Computed values

| compound | symmetry | case | theory | energy relative to the unstrained cell [meV/atom] | mean in-plane stress, positive in tension [GPa] |
|---|---|---|---|---|---|
| monoclinic In4Al4As7Sb | No. 6 | biaxially strained by -1% in the (001) plane | MACE-MPA-0 (machine-learned potential) | 1.085 | -0.652 |
| β-Ga2O3 | No. 12 | biaxially strained by -1% in the (100) plane | GFN1-xTB (tight binding) | 1.114 | -1.504 |
| anatase TiO2 | I41/amd | +2% biaxial strain in the (001) plane, other dimensions held | Buckingham (force field) | 13.83 | 9.163 |
| tetragonal TiNi15Al4 | No. 123 | biaxially strained by +1.5% in the (110) plane | LAK | 6.089 | 5.134 |